## marcasite-type OsP2 (Pnnm), (010) surface, 14.7 Å film
DFT-HSE06 results
EA: 4.68 eV

## GaS (R3m), sheet, 3 layers
HSE06@PBE results
EA: 3.67 eV

## ordered GaTe$_{0.5}$Se$_{0.5}$ (P-3m1), 2D slab, 2L
PBE+D3(BJ) results
EA: 4.30 eV

## rutile O$_2$Sn (P4$_2$/mnm), (110) slab, d$_{slab}$ = 10.1 Å
RPBE results
EA: 6.22 eV
observed: O2Sn (rutile, P42/mnm): electron affinity = 4.5 eV (approximate, from conduction band minimum versus vacuum)

## BN, sheet
DFT-HSE06 results
EA: 0.94 eV

## ordered In$_{0.5}$Ga$_{0.5}$P$_{0.5}$As$_{0.5}$ (R3m), (11-20) slab, d$_{slab}$ = 8.3 Å
HSE06@PBE results
EA: 3.69 eV

## AsIZn$_2$ (P3m1), (11-20) slab, d$_{slab}$ = 8.3 Å
HSE06@PBE results
EA: 3.24 eV

## B$_3$NP$_2$ (Imm2), (100) slab, d$_{slab}$ = 7.5 Å
DFT-PBEsol results
EA: 4.80 eV

## OSTh (P4/nmm), (100) slab, d$_{slab}$ = 3.9 Å
DFT-r2SCAN results
EA: 3.06 eV

## Hf$_2$S$_6$Ti, 2D slab
DFT-HSE06 results
EA: 5.20 eV

## Li2LuCl5 (I4/m), (100) surface, 12.1 Å film
HSE06@PBE results
EA: 3.29 eV

## Pb$_6$S$_5$Se (P-3m1), (10-10) slab, d$_{slab}$ = 10.9 Å
DFT-HSE06 results
EA: 3.85 eV

## GeSi$_5$ (Imm2), (100) slab, 5.8 Å slab, dangling bonds saturated with H
LAK results
EA: 3.01 eV

## ordered Mo$_{0.5}$W$_{0.5}$Se$_2$ (C2/m), 2D slab, 2L
DFT-PBE results
EA: 3.85 eV

## GeO$_4$Zr (Cmmm), (010) slab, d$_{slab}$ = 13.4 Å
r²SCAN+rVV10 results
EA: 5.94 eV

## AgBrCl$_3$Li$_3$ (I4mm), (100) slab, d$_{slab}$ = 5.2 Å
HSE06@PBE results
EA: 2.77 eV